First-principles data

amorphous Ga-Zn oxide (Ga:Zn = 5:1), O atom (neighbours Ga at 1.83 Å (which has 4 O), Ga at 1.83 Å (4 O), Ga at 1.98 Å (5 O)), defect-free, quenched sample 7, 1 eV broadening, energy scale calibrated to ZnO's measured peak / r2SCAN with half a core hole (remark: such values missed their lab check; a learned potential made the glass) / oxygen K-edge photoabsorption onset (defined by σ reaching 0.25 Mb): 532.95 eV / normalized first moment of the O K-edge XAS spectrum over 528–548 eV: 539.62 eV / photon energy of the 1st of 3 absorption maxima at the oxygen K edge: 538.6 eV / O K-edge absorption peak energy (2nd of 3 peaks): 540.8 eV / energy of the 3rd of 3 absorption maxima at the oxygen K edge: 544.9 eV
alpha-CaF₂, Hᵢ, charge +1, D2h symmetry, local vibrational mode: the highest of 3, an asymmetric F-H-F stretch / PBEsol at r2SCAN's lattice (remark: rough, as the stretch pulls hard on its neighbours) / harmonic frequency: 1823 cm^-1
the aqueous cleavage of the Si-Si bond of SiH(SiH3)2-SiH3 (a cluster model of silicon) by HF, 6 further explicit waters, etchant at 1 mol/L, an alternative to the lowest path found, associative path / ωB97M-V/SMD//B3LYP-D4 (remark: this method missed its lab check) / Gibbs free energy barrier at 25 °C (largest rise from the reactants or any preceding minimum): 119.0 kJ/mol
bare Ge(100), with buckled dimers (p(2×2)), surface Ge atom (bonded to 3 Ge, and to I of the adsorbate; 0.5 Å below the adsorbate-free surface's top heavy atom) beside reacted HI (split into I (on Ge) and H (on Ge)), coverage 0.78 per nm² / r2SCAN ΔSCF on r2SCAN+rVV10 geometries (remark: its lab check passed, but had no case like this; a 3p hole stands in for the 3d one; other products may be lower) / Ge 3d5/2 BE (vs. E_vac of the adsorbate-free surface, one-point calibration to experiment): 34.10 eV / Ge 3d5/2 BE shift from the substrate signal: 0.30 eV / ΔBE_initial(Ge 3d5/2) vs. substrate peak: 0.17 eV / core-hole screening contribution to the Ge 3d5/2 BE shift relative to the substrate signal: 0.13 eV
AlH(CH₃)₂Cl* → AlH(CH₃)₂* + Cl* step on the (101) face of Al/Cu-terminated θ-CuAl₂ / harmonic transition-state theory on optB88-vdW//rev-vdW-DF2 (remark: the same calculation in rev-vdW-DF2 missed its lab check on barriers) / log10(k_rev/s⁻¹) at 300 °C, per site at unit coverages: 10.2
Re (P63/mmc), free-standing 1.25 nm diameter [2-1-10] nanowire, 23 atoms per repeat, 300 K, current along the wire / PBEsol on rescaled r2SCAN geometries (remark: not checked against measurements) / conductance in the ballistic limit (Fermi energy shifted by -0.2 eV): 17.2 G₀ / conductance in the ballistic limit (Fermi energy shifted by -0.1 eV): 16.4 G₀ / conductance in the ballistic limit (Fermi energy shifted by +0.1 eV): 18.7 G₀ / conductance in the ballistic limit (Fermi energy shifted by +0.2 eV): 17.2 G₀
near-interfacial N-on-O defect (H added) in Al₂O₃ (amorphous) on In₂O₃(001) (bixbyite), 7.2 Å inside the bixbyite In₂O₃ layer, measured from interface 1 / hybrid DFT (HSE06) (remark: one site in one model; the defect moves or rebonds away from this site; an unsure charge correction; the passivant doesn't stay bonded at the defect; includes a wider rearrangement of the stack; its depth differs with its charge; not checked against measurements) / Eb(H) at constant q = +5 (vs. free H atom, Eb > 0 means bound): 4.35 eV / binding energy relative to an isolated H atom with the Fermi level at midgap of bixbyite In₂O₃ (positive = bound): 3.75 eV
hydroxylated α-Al2O3(0001), with 15.3 bridging OH per nm², surface O atom (bonded to H and 2 Al, and to Ni of the adsorbate; donating 2 H bonds to O; 0.1 Å above the adsorbate-free surface's top heavy atom) beside the adsorbed product of the step Ni(CO)4 → Ni(CO)3* + CO, coverage 0.73 per nm² / PBEsol ΔSCF on r2SCAN+rVV10 geometries (remark: its lab check passed, but had no case like this; the product may have lower forms) / O 1s BE (vs. E_vac of the adsorbate-free surface, one-point calibration to experiment): 535.85 eV / O 1s BE shift from the substrate signal: 1.51 eV